Calculated properties

[DFT-r2SCAN] CaMg3F8 (Immm): bulk modulus = 93 GPa
[DFT-PBEsol] IrNi4Zn5 (P4/mmm): bulk modulus = 183 GPa
[PET-OMat-S (machine-learned potential)] La2CeSn3Bi6 (C2/m): bulk modulus = 53 GPa
[PET-MAD-S 1.6 (machine-learned potential)] Ca4Ag16Bi3Sb (P-43m): bulk modulus = 66 GPa
[SevenNet-l3i5+D3(BJ) (machine-learned potential)] ordered SiSbTe1.5S1.5 (P1): bulk modulus = 24 GPa
[PBEsol0] zinc-blende CdS: bulk modulus = 67 GPa [measured: CdS (P63mc): bulk modulus 64.3 GPa]
[MACE-MPA-0 (machine-learned potential)] CoNiSi (Pnma): bulk modulus = 211 GPa
[PET-OMat-S+D3(BJ) (machine-learned potential)] Na6CrFeSi2C2O14 (Pm) (remark: not the ground state): bulk modulus = 77 GPa
[PET-OMat-S (machine-learned potential)] ordered In0.6Ga0.4As0.8Sb0.2 (R3m): bulk modulus = 47 GPa
[PET-MAD-S 1.6 (machine-learned potential)] B4AlSb3As2 (Imm2): bulk modulus = 95 GPa
[PET-OMat-S (machine-learned potential)] Rh4CoNi5 (C2/m): bulk modulus = 186 GPa
[MACE-MPA-0 (machine-learned potential)] Na5CuN2 (I4/mmm): bulk modulus = 29 GPa
[SevenNet-0 (machine-learned potential)] RuPdO4 (Cmmm): bulk modulus = 208 GPa
[DFT-r2SCAN] Nb2Cr3C2 (C2/m): bulk modulus = 288 GPa
[MACE-MPA-0 (machine-learned potential)] Y3Cu2Zn4 (C2/m): bulk modulus = 61 GPa
[PET-OMat-S (machine-learned potential)] Ti2Ta2Co3RuAl8 (Fmm2): bulk modulus = 125 GPa